Simulation summary

According to HSE, H interstitial in amorphous In-Ga-Zn-O (In:Ga:Zn = 5:1:6) (model 6 (162 atoms/cell), Fermi level at EC, reservoir ½H2) (remark: a learned potential made the glass; not checked against measurements) has a min. E_f over sites (charge state +1) of -1.05 eV.
At the DD-PBE0 level, H interstitial in amorphous In-Ga-Sn-O (In:Ga:Sn = 4:1:1) (model 3 (155 atoms/cell), Fermi level at EC, reservoir ½H2) (remark: a learned potential made the glass; not checked against measurements) shows a min. E_f over sites (charge state +1) of -1.21 eV and an energy of formation at the most favourable site (charge -1, only the hydride included at -1) of 0.88 eV.
According to HISS, interstitial H in amorphous In-Ga-Mg oxide (In:Ga:Mg = 1:1:1) (mean over samples, Fermi level at the conduction band minimum, against ½H2) (remark: a learned potential made the glass; not checked against measurements) has a min. E_f over sites (charge state +1) of -0.50 eV and an energy of formation at the most favourable site (charge -1, only the hydride included at -1) of 0.05 eV.
According to r²SCAN, H interstitial in amorphous In-Al-Zn-O (In:Al:Zn = 3:1:2) (model 2 (154 atoms/cell), Fermi level at EC, reservoir ½H2) (remark: a learned potential made the glass; not checked against measurements) has a min. E_f over sites (charge state +1) of -1.36 eV and an energy of formation at the most favourable site (charge -1, only the hydride included at -1) of 0.71 eV.
According to HSE, H interstitial in amorphous In-W-Zn-O (In:W:Zn = 3:1:2) (model 1 (155 atoms/cell), Fermi level at EC, reservoir ½H2) (remark: a learned potential made the glass; not checked against measurements) has a min. E_f over sites (charge state +1) of -0.51 eV and an energy of formation at the most favourable site (charge -1, only the hydride included at -1) of 0.17 eV.
According to HSE06 (relaxed in HSE06), H interstitial in amorphous In-Ga-Zn-O (In:Ga:Zn = 2:1:1) (model 5 (171 atoms/cell), Fermi level at EC, reservoir ½H2) (remark: a learned potential made the glass; not checked against measurements) has an energy of formation at the most favourable site (charge -1, only the hydride included at -1) of 0.71 eV.
At the HISS level, an O vacancy in amorphous In-Ga-Zn oxide (In:Ga:Zn = 4:1:1) (174-atom sample no. 3, Fermi level at the conduction band minimum, against ½O2) (remark: a learned potential made the glass; not checked against measurements) shows a min. E_f over sites (charge state +2) of 2.62 eV.
According to HSE06 (relaxed in HSE06), missing oxygen atom in amorphous In-Zn oxide with an In-to-Zn atomic ratio of 2:1 (model 3 (168 atoms/cell), Fermi level at EC, reservoir ½O2) (remark: a learned potential made the glass; not checked against measurements; corrected for the glass's own relaxation) has a min. E_f over sites (charge state +2) of 1.21 eV.
At the HISS level, H interstitial in amorphous In-Hf-Zn-O (In:Hf:Zn = 3:1:2) (model 5 (145 atoms/cell), Fermi level at EC, reservoir ½H2) (remark: a learned potential made the glass; not checked against measurements; includes a lasting rearrangement of the glass) shows a most-stable-site formation energy (charge -1, OH plus two adjacent trapped electrons) of -0.66 eV.
According to HISS, oxygen vacancy in amorphous indium–gallium–zinc oxide (In:Ga:Zn atomic ratio 2:1:3) (model 7 (162 atoms/cell), Fermi level at EC, reservoir ½O2) (remark: a learned potential made the glass; not checked against measurements) has a min. E_f over sites (charge state +2) of 2.96 eV.
At the DD-PBE0 level, H interstitial in amorphous In-Ga-Zn-O (In:Ga:Zn = 1:2:1) (model 3 (171 atoms/cell), Fermi level at EC, reservoir ½H2) (remark: a learned potential made the glass; not checked against measurements) shows a most-stable-site formation energy (charge -1, OH plus two adjacent trapped electrons) of 0.01 eV.
According to HISS, interstitial H in amorphous Sn-Zn-O with an Sn/Zn atomic ratio of 1/2 (model 2 (154 atoms/cell), Fermi level at EC, reservoir ½H2) (remark: a learned potential made the glass; not checked against measurements) has an energy of formation at the most favourable site (charge -1, only the hydride included at -1) of -0.31 eV and a most-stable-site formation energy (charge -1, OH plus two adjacent trapped electrons) of -0.95 eV.